Simulation summary

Task: estimate the r²SCAN+rVV10 result for the reaction BCl3(g) → BCl2* + Cl* (dissociative adsorption) at two neighbouring rebonded atoms at a step's foot (bare Si and bare Si) on Si(001)-(2×1):H surface with SB steps of the rebonded type, bare only at the reaction site (periodic surface cell, 4.73 nm²) (remark: this method missed its lab check on barriers; no saddle was found).
Answer: activation barrier (from the start of the path) 0.00 eV

Task: estimate the r2SCAN result for diffusion of the Mo vacancy along the (211) twin boundary in C11b MoSi2 (remark: not checked against measurements).
Answer: segregation energy from the same defect in bulk MoSi2 (negative if bound) -0.70 eV

Task: estimate the HSE06 result for a C dangling bond (backed by three Si) with added H near the interface of SiO2 on the polar faces of 4H-SiC (model 2) (0.9 Å into the 4H-SiC from interface 2, the C face, (000-1), of 4H-SiC against SiO2) (remark: one site in one model; a lower structure may be missing; this method missed its lab check).
Answer: binding energy (positive if bound) relative to a free H atom (charge 0 before and after) 4.43 eV, binding energy (positive if bound) relative to a free H atom (Fermi level at the VBM of 4H-SiC) 4.43 eV, binding energy (positive if bound) relative to a free H atom (Fermi level at mid-gap of 4H-SiC) 4.43 eV and binding energy (positive if bound) relative to a free H atom (Fermi level at the CBM of 4H-SiC) 3.00 eV

Task: estimate the CCSD(T)//ωB97X-D3(BJ) result for dissociative electron ionisation of isolated LaCl$_2$(SH) (products: LaCl$_2$, SH⁺, 2 e⁻) (remark: not checked against measurements).
Answer: thermochemical threshold energy at 0 K 14.31 eV

Task: estimate the HSE06 on r²SCAN geometries result for an O atom (neighbours Zn at 2.07 Å (which has 5 O), In at 2.12 Å (5 O), Zn at 2.13 Å (4 O), In at 2.19 Å (5 O); 2.44 Å from the defect) at an O vacancy holding one H (charge +1; as H on metal; the missing O was bonded to 1 In and 3 Zn; nearest metals Zn at 1.8 Å, In at 2.1 Å, Zn at 2.4 Å, Zn at 2.4 Å and In at 3.6 Å) in a-In–Ga–Zn–O with cation ratio In:Ga:Zn = 5:1:6 (remark: such values missed their lab check; a learned potential made the glass).
Answer: quadrupole coupling C_Q of ¹⁷O -3.13 MHz and field-gradient asymmetry η 0.46

Q: What does r²SCAN+rVV10 give for an isolated slab with 4 metal-atom layers built from bulk ferroelectric Pca21 HfO$_2$ in the (101) orientation (P ∥ c, F⁻(ads) on the P+ face and substitutional F_O on the P− face, 1 of each per 36 Å² cell) (remark: not checked against measurements)?
A: The mean bond length in cation layer 1 (counted from the polarization's positive face) is 2.048 Å, the mean bond length in cation layer 2 (counted from the polarization's positive face) is 2.135 Å, the mean bond length in cation layer 3 (counted from the polarization's positive face) is 2.133 Å and the mean bond length in cation layer 4 (counted from the polarization's positive face) is 2.045 Å.

Q: What does harmonic transition-state theory on optB88-vdW//rev-vdW-DF2 give for the reaction Ru(tmm)(CO)3* → Ru(tmm)(CO)2* + CO* on Al-terminated RuAl(100) (tmm: trimethylenemethane) (remark: the same calculation in rev-vdW-DF2 missed its lab check on barriers; DFT didn't follow the whole path)?
A: The log10 of the forward rate constant in s⁻¹ (200 °C) is 7.5, the log10 of the forward rate constant in s⁻¹ (300 °C) is 8.2, the log10 of the forward rate constant in s⁻¹ (400 °C) is 8.8 and the log10 of the reaction probability per collision from the gas (300 °C) is 0.0.

Q: What does r²SCAN+rVV10 give for a surface Ga atom (bonded to 4 N; 1.7 Å below the surface's top heavy atom; one of 6 alike) of (10$\bar{1}$0)-oriented GaN whose outermost Ga atoms each carry one NH$_2$ and whose outermost N atoms each carry one H?
A: The shortest bond length Ga-N is 1.89 Å and the longest bond length Ga-N is 1.96 Å.

Task: estimate the LC-ωPBE-D3(BJ)/SMD//B3LYP-D4 result for acetic acid-induced Si–O scission in Si(OH)$_2$F-OSi(OH)$_3$ (a cluster mimicking SiO$_2$) in aqueous medium (associative pathway, 3 additional explicit waters, etchant concentration 1 mol/L) (remark: this method missed its lab check; the change with temperature is unreliable).
Answer: log10 of the Eyring rate per bond in s⁻¹ (80 °C, 1 mol/L of etchant) -0.3

Task: estimate the RPBE result for atomic H adsorbed on TiN(111), with a full layer of O in the places of the next N, and H on one O in three (coverage 1.08 per nm²) (remark: an idealized termination; at best metastable, as a reacted form is lower in r2SCAN+rVV10).
Answer: shortest bond from adsorbate H to surface O 0.97 Å

Q: What does optB88-vdW//rev-vdW-DF2 give for the surface reaction Mo(NH3)(CO)3(ads) → Mo(CO)3(ads) + NH3(ads) on Mo/N-terminated β-Mo2N(001) (remark: the same calculation in rev-vdW-DF2 missed its lab check)?
A: The activation barrier from the adsorbed reactant is 0.87 eV.

Q: What does r2SCAN give for a Si dangling bond (backed by two Ge and one O) near the interface of HfO2/SiO2 on Si0.75Ge0.25(001) strained to Si (0.4 Å into the Si0.75Ge0.25 from interface 4, the lower (001) face of Si0.75Ge0.25 against SiO2, total charge 0, reaction: Si-H + H′2 → Si-H′ + HH′) (remark: one path at one site in one model; the reactants have a lower arrangement; only H's modes are counted; the same calculation in HSE06 missed its lab check)?
A: The zero-point correction to the forward barrier (with hydrogen) is -0.055 eV, the zero-point correction to the forward barrier (with deuterium) is -0.039 eV, the zero-point correction to the reverse barrier (with hydrogen) is -0.028 eV, the zero-point correction to the reverse barrier (with deuterium) is -0.020 eV, the zero-point correction to the reaction energy (with hydrogen) is -0.027 eV and the zero-point correction to the reaction energy (with deuterium) is -0.019 eV.

Task: estimate the r²SCAN+rVV10//rev-vdW-DF2 result for the reaction CH3C* → CH2C* + H* on Ni(111) (remark: not checked against measurements).
Answer: reaction energy (each species adsorbed separately) 0.14 eV

Task: estimate the RPBE//rev-vdW-DF2 result for NH$_2$(ads) → NH(ads) + H(ads) on Al-terminated Al$_3$Ti(110) (remark: not checked against measurements).
Answer: reaction energy (each species adsorbed separately) 0.12 eV

Task: estimate the LAK on r²SCAN geometries result for a Zn atom (bonded to 5 O; to 4 O without the defect; 2.54 Å from the defect) at interstitial H (charge +1; as a hydroxyl; nearest metals Zn at 2.3 Å, Zn at 2.3 Å, Zn at 2.5 Å, In at 2.6 Å and Ga at 2.9 Å) in am-InGaZnO$_4$ (remark: such values missed their lab check; a learned potential made the glass).
Answer: quadrupole coupling C_Q of ⁶⁷Zn 24.0 MHz

Q: What does ωB97M-V/SMD//B3LYP-D4 with no outer waters give for [Cu(C$_2$H$_3$O$_2$)(H$_2$O)] dissolved in water (linear, singlet, ligand bound by 1 carboxyl O; ligand, in any protonation state: acetate)?
A: The intrinsic atomic orbital charge on Cu is 0.71 e, the intrinsic atomic orbital charge on the acetate ligand is -0.82 e, the intrinsic atomic orbital charge on the water ligand is 0.11 e and the intrinsic atomic orbital charge on the most positive H is 0.447 e.